At the DFT-LDA level, a 5-layer stack of WS2 in AbA BcB CbC BaB AbA stacking (stacking notation starts at the bottom, capitals mark anions) (remark: not checked against measurements) shows a lattice constant (fixed at the lone layer's) of 3.131 Å, an electrostatic potential step (vacuum above minus below) of -158.7 mV and an out-of-plane 2D polarization (positive upward) of -1.405 pC/m.

According to r²SCAN+rVV10, a 5-layer stack of WSe2 in AbA BcB CbC BaB AbA stacking (sites lettered from the bottom, anions in capitals) has a lattice constant (fixed at the lone layer's) of 3.303 Å.